Calculated properties

Hf4Co7Ge6 (Im-3m), In substituting for Hf, 1 in 8; PBEsol; density of states within about 0.4 eV of the Fermi level: 0.506 states/eV per atom
SrPbSn2O6 (strontium lead tin oxide) (Imm2); HSE06; theoretical widest gap near the Fermi level: 2.800 eV; theoretical gap between filled and empty levels: 2.800 eV
Pt6AuIn intermetallic (P4/mmm), neutral C interstitial (C_i), 32-atom cell; r2SCAN; largest shift of a host atom: 0.116 Å
HgSbAs (P3m1), substitutional Ga impurity at the Sb site (GaSb), 1 in 9; PBEsol; lattice constant a: 3.953 Å; lattice constant c: 5.446 Å; mean distance from the doped site to its 6 nearest neighbours: 2.774 Å; change in volume per atom: -1.678 %